Within HSE06 on r²SCAN geometries, an O atom (bonded to 2 Ga and 1 Zn at 1.87 to 1.92 Å) in amorphous oxide of Ga and Zn in the atomic ratio 1:1 (defect-free, quenched sample 2) (remark: such values missed their lab check; a learned potential made the glass) is found to have a quadrupole coupling C_Q of ¹⁷O of 4.53 MHz.

An O atom (bonded to 1 Ga and 2 Zn; 3.85 Å from the defect) at an O vacancy (charge +2; the missing O was bonded to 2 In and 1 Ga; nearest metals Ga at 1.7 Å, In at 2.5 Å, In at 2.7 Å, Zn at 3.1 Å and In at 3.4 Å) in low-density amorphous InGaZnO4 (4.75 g/cm³) was studied in r²SCAN (remark: such values missed their lab check; a learned potential made the glass), where its quadrupole coupling C_Q of ¹⁷O equals 4.35 MHz and its field-gradient asymmetry η equals 0.29.

An O atom (bonded to 3 Ga; 2.81 Å from the defect) at interstitial H (charge -1; as H on metal; nearest metals Ga at 1.6 Å, Ga at 2.4 Å, Ga at 2.6 Å, Ga at 2.9 Å and Ga at 2.9 Å) in Ga2O3 (amorphous) was studied in HSE06 on r²SCAN geometries (remark: such values missed their lab check; a learned potential made the glass; the structure isn't a minimum in HSE06; usually not the lowest form at this charge), where its quadrupole coupling C_Q of ¹⁷O equals 6.14 MHz.

An O atom (bonded to 4 Zn; 3.58 Å from the defect) at an O vacancy holding two H (charge +2; as one H on metal and a hydroxyl; the missing O was bonded to 1 In and 3 Zn; nearest metals Zn at 1.9 Å, Zn at 2.2 Å, In at 2.3 Å, Zn at 2.8 Å and Zn at 3.1 Å) in amorphous In-Zn oxide (In:Zn = 1:5) was studied in r²SCAN (remark: such values missed their lab check; a learned potential made the glass), where its quadrupole coupling C_Q of ¹⁷O equals -3.04 MHz and its field-gradient asymmetry η equals 0.34.

An O atom (bonded to 1 In and 3 Zn at 1.93 to 2.17 Å) in amorphous oxide of In and Zn in the atomic ratio 1:3 (defect-free, quenched sample 2) was studied in r²SCAN (remark: such values missed their lab check; a learned potential made the glass; the sign means little, as η is near 1), where its quadrupole coupling C_Q of ¹⁷O equals -3.22 MHz and its field-gradient asymmetry η equals 0.90.

Within r²SCAN, an O atom (bonded to 2 In and 1 Ga at 1.83 to 2.19 Å) in amorphous In-Ga-Zn oxide (In:Ga:Zn = 3:2:1) (defect-free, quenched sample 1) (remark: such values missed their lab check; a learned potential made the glass) is found to have a quadrupole coupling C_Q of ¹⁷O of 3.50 MHz and a field-gradient asymmetry η of 0.80.

An O atom (bonded to 1 In and 2 Ga; 3.76 Å from the defect) at an O vacancy holding one H (charge +1; as H on metal; the missing O was bonded to 1 In and 3 Ga; nearest metals Ga at 1.8 Å, In at 2.0 Å, Ga at 2.5 Å, Ga at 2.7 Å and Ga at 3.0 Å) in amorphous oxide of In and Ga in the atomic ratio 1:1 was studied in r²SCAN (remark: such values missed their lab check; a learned potential made the glass), where its quadrupole coupling C_Q of ¹⁷O equals 5.20 MHz and its field-gradient asymmetry η equals 0.56.

Within HSE06 on r²SCAN geometries, an O atom (bonded to 3 In; 3.84 Å from the defect) at interstitial H (charge -1; as H on metal; nearest metals In at 2.0 Å, In at 2.0 Å, Zn at 2.4 Å, Zn at 2.8 Å and In at 3.6 Å) in amorphous mixed oxide of indium, gallium and zinc in the atomic proportions 5:1:3 (remark: such values missed their lab check; a learned potential made the glass; usually not the lowest form at this charge) is found to have a quadrupole coupling C_Q of ¹⁷O of 6.36 MHz.

An O atom (bonded to 2 Ga and 1 Zn; 3.10 Å from the defect) at an O vacancy holding one H (charge +1; as H on metal; the missing O was bonded to 2 Ga and 1 Zn; nearest metals Ga at 2.0 Å, Ga at 2.0 Å, Zn at 2.9 Å, Ga at 3.2 Å and Ga at 3.3 Å) in amorphous mixed oxide of indium, gallium and zinc in the atomic proportions 1:3:2 was studied in r²SCAN (remark: such values missed their lab check; a learned potential made the glass), where its quadrupole coupling C_Q of ¹⁷O equals 5.36 MHz and its field-gradient asymmetry η equals 0.63.

Within r²SCAN, an O atom (bonded to 2 In and 1 Ga; 3.19 Å from the defect) at an O vacancy (charge 0; the missing O was bonded to 1 In and 2 Ga; nearest metals In at 1.6 Å, Ga at 1.7 Å, Ga at 2.1 Å, Ga at 3.5 Å and Ga at 3.7 Å) in amorphous mixed oxide of indium, gallium and zinc in the atomic proportions 1:2:1 (remark: such values missed their lab check; a learned potential made the glass) is found to have a quadrupole coupling C_Q of ¹⁷O of 3.90 MHz and a field-gradient asymmetry η of 0.04.

An O atom (bonded to 2 In and 2 Ga; 3.00 Å from the defect) at an O vacancy holding one H (charge +1; as H on metal; the missing O was bonded to 2 In and 2 Ga; nearest metals Ga at 1.8 Å, Ga at 2.0 Å, In at 2.3 Å, In at 2.4 Å and Ga at 3.4 Å) in amorphous mixed oxide of indium, gallium and zinc in the atomic proportions 4:1:1 was studied in HSE06 on r²SCAN geometries (remark: such values missed their lab check; a learned potential made the glass), where its quadrupole coupling C_Q of ¹⁷O equals 1.47 MHz.

An O atom (bonded to 1 In and 3 Zn; 3.44 Å from the defect) at an O vacancy holding one H (charge -1; as H on metal; the missing O was bonded to 4 Zn; nearest metals Zn at 1.1 Å, Zn at 1.6 Å, Zn at 2.2 Å, Zn at 3.2 Å and Zn at 3.3 Å) in amorphous In-Ga-Zn oxide (In:Ga:Zn = 1:1:4) was studied in HSE06 on r²SCAN geometries (remark: such values missed their lab check; a learned potential made the glass; metals trap two of the electrons, and in HSE06 such forms are almost never as stable as charge +1; includes a lasting rearrangement of the glass), where its quadrupole coupling C_Q of ¹⁷O equals 2.74 MHz.

An O atom (bonded to 1 Ga and 3 Zn at 1.82 to 2.03 Å) in amorphous mixed oxide of indium, gallium and zinc in the atomic proportions 2:2:1 (defect-free, quenched sample 4) was studied in r²SCAN with semicore states (remark: such values missed their lab check; a learned potential made the glass), where its quadrupole coupling C_Q of ¹⁷O equals -2.99 MHz.

An O atom (bonded to 1 In and 2 Zn; 3.13 Å from the defect) at interstitial H (charge +1; as a hydroxyl; nearest metals Ga at 2.7 Å, In at 2.8 Å, In at 2.8 Å, In at 2.8 Å and Zn at 2.9 Å) in amorphous In-Ga-Zn oxide (In:Ga:Zn = 3:1:2) was studied in r²SCAN (remark: such values missed their lab check; a learned potential made the glass; includes a lasting rearrangement of the glass), where its quadrupole coupling C_Q of ¹⁷O equals 4.77 MHz and its field-gradient asymmetry η equals 0.66.

An O atom (neighbours Zn at 2.02 Å (which has 5 O), In at 2.12 Å (5 O), In at 2.19 Å (6 O), In at 2.23 Å (6 O); 2.54 Å from the defect) at an O vacancy (charge 0; the missing O was bonded to 4 In; nearest metals In at 1.7 Å, In at 2.3 Å, In at 2.6 Å, In at 2.7 Å and Ga at 3.4 Å) in amorphous mixed oxide of indium, gallium and zinc in the atomic proportions 10:1:1 was studied in r²SCAN (remark: such values missed their lab check; a learned potential made the glass; it may ionize in a larger cell), where its quadrupole coupling C_Q of ¹⁷O equals -1.38 MHz and its field-gradient asymmetry η equals 0.59.

An O atom (bonded to 1 In, 1 Ga and 2 Zn; 3.12 Å from the defect) at interstitial H (charge +1; as a hydroxyl; nearest metals Zn at 2.6 Å, In at 2.6 Å, In at 2.8 Å, Zn at 2.8 Å and Ga at 3.0 Å) in amorphous mixed oxide of indium, gallium and zinc in the atomic proportions 1:1:2 was studied in HSE06 on r²SCAN geometries (remark: such values missed their lab check; a learned potential made the glass), where its quadrupole coupling C_Q of ¹⁷O equals 2.19 MHz.